Computed values

| Formula | Space group | System | Theory | Remark | Result |
|---|---|---|---|---|---|
| bare GaAs(111)A-(2×2) | - | reaction H2O(g) → OH* + H* (dissociative adsorption; OH goes to the Ga atom and H to the As atom) at two bonded surface atoms (bare Ga and bare As), 1.66 nm² slab cell | transition-state theory on r2SCAN+rVV10 | this method missed its lab check on barriers | log10(rate/s⁻¹) per free site from the gas at 1 Torr, 400 °C -2.3; log10(rate/s⁻¹) per free site from the gas at 1 Torr, 550 °C -1.4; log10(rate/s⁻¹) per free site from the gas at 1 Torr, 700 °C -0.7; log10 of the rate coefficient in s⁻¹ for crossing the barrier out of the adsorbed state at 400 °C 3.8; log10 of the rate coefficient in s⁻¹ for crossing the barrier out of the adsorbed state at 550 °C 5.3; log10 of the rate coefficient in s⁻¹ for crossing the barrier out of the adsorbed state at 700 °C 6.3 |
| (V_N + H) near the interface of GaN(0001) with overlying Al2SiO5 | - | 1.5 Å deep in GaN, interface 1, Ga-face (0001) GaN/Al2SiO5 | HISS | one site in one model; the defect moves or rebonds away from this site; the passivant doesn't stay bonded at the defect; not checked against measurements | energy required to remove the H atom to a free neutral atom at fixed defect charge +1 1.25 eV |
| ordered Hf0.5Zr0.5O2 | #7 | cobalt substitutional on hafnium, polar orthorhombic phase, Hf and Zr in alternate (001) planes, charge +1, spin 1, about C1 symmetry, nucleus: Co with 6 O at 1.85 to 1.95 Å, part of the defect and with the most spin | DD-PBE0 on HSE06 geometries | not checked against measurements; a lower, rearranged state exists; the ground state is unsure | ⁵⁹Co NQCC -119 MHz |
| the reaction Al(CH3CH(CH2)CH3)2* + ZrCl4* → Al(CH3CH(CH2)CH3)2Cl* + ZrCl3* on Al-terminated D023-ZrAl3(110) | - | - | harmonic transition-state theory on rev-vdW-DF2 | this method missed its lab check on barriers; further bonds break past the saddle | log10 k_fwd (s⁻¹ per site, unit coverages) at 200 °C 1.5; log10 k_fwd (s⁻¹ per site, unit coverages) at 300 °C 3.5; log10 k_fwd (s⁻¹ per site, unit coverages) at 400 °C 4.8; log10 of the site-normalized backward rate constant in s⁻¹ at unit coverages, 300 °C 8.5 |
| gallium nitride (GaN) | - | pair made of a beryllium substitutional on gallium and a manganese substitutional on gallium, charge +1, spin 1, about Cs symmetry, nucleus: Be with 3 N at 1.73 Å, part of the defect, 3.43 Å from the atom with the most spin | HSE06 hybrid DFT | - | ⁹Be isotropic hyperfine interaction constant a -0.26 MHz; ⁹Be anisotropic hyperfine parameter b (A∥ = a + 2b) -0.29 MHz; ⁹Be quadrupole coupling constant 1.85 MHz; η_EFG 0.00; net spin within the atom's Voronoi cell 0.006 electrons; p contribution to the site's PAW-sphere spin magnetisation 0.002 electrons |
| carbon substituted for silicon near the interface of SiO2 with the (1-100) face of 4H-SiC | - | in 4H-SiC at 1.3 Å from interface 2, a (3C, 1O)-coordinated site | TASK | one site in one model; the same calculation in HSE06 missed its lab check | spacing of the (q/q−1) and (q+1/q) charge transition levels, U_eff = ε(q/q−1) − ε(q+1/q), at q = 0 4.16 eV; spacing of the (q/q−1) and (q+1/q) charge transition levels, U_eff = ε(q/q−1) − ε(q+1/q), at q = -1 -0.84 eV |
| silicon carbide (SiC) | #186 | Cr substituting for Si at the 90° Si-core basal Shockley partial, 4H polytype, Burgers vector 1/3⟨1-100⟩, line along ⟨11-20⟩, glide plane (0001), core structure: glide set, with the single-period reconstruction, one defect per 12.3 Å of line | r2SCAN meta-GGA | this method missed its lab check in Si | binding energy to the dislocation in charge state 0 (positive = attractive) 0.99 eV; binding energy to the dislocation in charge state +1 (positive = attractive) 1.87 eV; binding energy to the dislocation in charge state -1 (positive = attractive) 1.66 eV |
| amorphous In-Ga-O with In:Ga = 1:1 | - | O atom (of those within 4 Å) whose 1s level changes most at an O vacancy holding one H (charge -1; with two electrons trapped on metals) | HSE06 on r2SCAN geometries | such values missed their lab check; a learned potential made the glass; some sites may ionize in a larger cell; some sites aren't minima in HSE06; some sites include a lasting rearrangement of the glass; most sites are probably less stable than at charge +1 | mean magnitude of the ¹⁷O quadrupolar coupling constant C_Q over the 6 sites coordinated by 3 In and 1 Ga 2.72 MHz; mean magnitude of the ¹⁷O quadrupolar coupling constant C_Q over the 8 sites coordinated by 1 In and 2 Ga 5.09 MHz |
| MgZnO2 (Pmc21) with 6.25% of the O sites occupied by H (2.6×10²¹ cm⁻³) | - | ordered alloy, periodic array of neutral dopants, site beside 2 Mg and 2 Zn, at the undoped r2SCAN lattice, site symmetry m, no spin-orbit coupling | r2SCAN meta-GGA | not checked against measurements; another form is close in energy, and other methods may prefer it | number of free electrons per dopant atom 1 |
| HfSiO4 | I41/amd | Sc on Hf's site, net spin 2 μB at charge +1 and 1 μB at charge 0 | HISS | the same atoms are lower as another defect; a real capture probably passes through an excited state; from an extrapolated curve; such barriers missed their lab check, and real ones can be far lower | Marcus barrier height for hole trapping at the defect with charge 0 0.11 eV |
| SiH3(NiPr2) adsorbed on fluorinated rutile SnO2(110), with 4.7 terminal F and 4.7 bridging F per nm² | - | coverage 0.78 per nm², reacted: its Si on 2 F, rearranged, and in the adsorbate 1 Si-H bond opened and 1 N-H bond formed | rev-vdW-DF2//r2SCAN+rVV10 | not checked against measurements; electrons probably enter the slab's conduction band, so it's sensitive to the cell and method; depends on the slab's thickness; other products may be lower | energy change on reactive adsorption of the gas-phase molecule (negative if exothermic) -3.76 eV |
| α-quartz SiO2(0001) with 9.7 geminal silanols per nm² | - | etch step (*O)SiF3 + HF(g) + NH3(g) → *OH + NH3(g) + SiF4(g) (HF breaking the last Si-O back bond, with NH3 as the proton's relay; once the site has reacted with 1 HF), 1.44 nm² cell | r2SCAN+rVV10 | not checked against measurements | reaction energy from the separated reactants to the separated products -0.22 eV; reaction energy to the adsorbed products, referenced to the separated reactants, excluding desorption -1.46 eV; energy required to desorb both product molecules into the gas phase 1.24 eV |
| unfunctionalized RuO2(110) | - | ordered monolayer of the phosphonic acid C4H11O3P (R-PO(OH)2 → RPO3H* + H*, R = butyl, H* on a surface anion), 2.55 × 10¹⁴ molecules/cm², 1 per cell | BEEF-vdW on rev-vdW-DF2 geometries | not checked against measurements; r2SCAN+rVV10's magnetism here may be an artefact; without spin, though the layer may be magnetic | ΔE_rxn per molecule (vs uncoated surface + gas, negative if favourable) -3.09 eV |
| second transition state (TS2) in the mechanism by which HBr cleaves the Al–P bond of AlCl2(H2O)-PH2 (a cluster representing AlP) in water | - | 3 further explicit waters, etchant at 1 mol/L, its parts already together, a path on which the metal first binds the new group; at this point: Al-Br forms | ωB97M-V/SMD//B3LYP-D4 | - | WBI(Al–P_leaving) 0.54; IAO net charge q(Al) of the central atom 1.02 e; leaving-phosphorus IAO charge 0.26 e; Wiberg bond order (WBO) of the forming aluminum–bromine bond 0.20 |
| β-Si3N4(0001) with respective NH2 and NH surface densities of 6.0 and 6.0 nm⁻² | - | reaction N-H* + SnMe4 → N-SnMe3* + CH4 (first ligand exchange), periodic cell with a 1.50 nm² cross section | transition-state theory on HSE06-D3(BJ)//r2SCAN+rVV10 | r2SCAN+rVV10 missed its lab check on barriers | common logarithm of the rate coefficient in s⁻¹ for reaction from the adsorbed state at T = 100 °C -12.7; common logarithm of the rate coefficient in s⁻¹ for reaction from the adsorbed state at T = 200 °C -7.6; common logarithm of the rate coefficient in s⁻¹ for reaction from the adsorbed state at T = 300 °C -4.4; common logarithm of the rate coefficient in s⁻¹ for reaction from the adsorbed state at T = 400 °C -2.0 |
| Si3N4 on polar Al0.25Ga0.75N surfaces | - | Ga atom (bonded to 3 N at 1.89 Å; 4.4 Å from the defect's centre; 1.0 Å into the Al0.25Ga0.75N from the interface at the metal face (0001) of Al0.25Ga0.75N) at interstitial H (charge +1; 1.8 Å into the amorphous Si3N4 from the interface at the metal face (0001) of Al0.25Ga0.75N) in a stack | HSE06 ΔSCF | atoms' shifts narrowly missed their lab check; one small model of the interface; includes a wider rearrangement of the stack; a bond of the stack has broken | Ga 2p binding energy shift referenced to the average in the interior of defect-free Al0.25Ga0.75N 1.20 eV |